Calculated properties

Al3CuSi2Y3 (P-62m, No. 189); r2SCAN meta-GGA; density of states within about 0.2 eV of the Fermi energy: 0.413 states/eV per atom